DFT results

| Crystal | Space group | Functional | Remark | Result |
|---|---|---|---|---|
| Ag1 B1 Se2 | I-42d, #122 | DFT (PBEsol) | doubtful | harmonic average of the effective mass of holes over crystal directions 0.324 m_e |
| Al1 N3 Sc2 | I4/mmm, #139 | DFT (r2SCAN) | - | harmonic average of the effective mass of holes over crystal directions 0.357 m_e; polycrystalline shear modulus in the Voigt-Reuss-Hill approximation 170.5 GPa; Hill Young's modulus EH 406.0 GPa; C11 455.1 GPa; C12 56.72 GPa; C13 134.9 GPa |
| Cu2 Ge1 Hg1 S3 Te1 | Cm, #8 | r2SCAN+SOC | doubtful: the gap is so narrow that the bands may be inverted | harmonic average of the effective mass of holes over crystal directions 0.214 m_e |
| Be1 Mg1 Se2 | I-42d, #122 | DFT (r2SCAN) | - | harmonic average of the effective mass of holes over crystal directions 0.573 m_e |
| Hf1 O6 Pb2 Zr1 | R-3, #148 | DFT (LDA) | - | harmonic average of the effective mass of holes over crystal directions 0.707 m_e |
| SrBi2HfS4O2 | P1 | DFT (r2SCAN) | - | harmonic average of the effective mass of holes over crystal directions 0.993 m_e |
| LiCu2TaSe2S2 | P2 | DFT (PBEsol) | doubtful | harmonic average of the effective mass of holes over crystal directions 0.745 m_e |
| Ir2 S1 Sb2 Te1 | P2_1, #4 | DFT (r2SCAN) | - | harmonic average of the effective mass of holes over crystal directions 0.346 m_e; enthalpy of mixing ΔH_mix from the P213 end members IrSbTe and IrSbS 66.38 meV per atom |
| RbBa2TaO5 | Immm | r2SCAN-L | doubtful | harmonic average of the effective mass of holes over crystal directions 3.409 m_e |
| Ge3 O8 Sn5 | Pmm2, #25 | r2SCAN+rVV10 | - | harmonic average of the effective mass of holes over crystal directions 1.208 m_e |
| Pb1 Rb2 Se4 Sn2 | C2/m, #12 | DFT (PBEsol) | doubtful | harmonic average of the effective mass of holes over crystal directions 0.310 m_e |
| Cd1 Mg1 S3 Se1 Zn2 | Pm, #6 | TASK | doubtful | harmonic average of the effective mass of holes over crystal directions 0.662 m_e |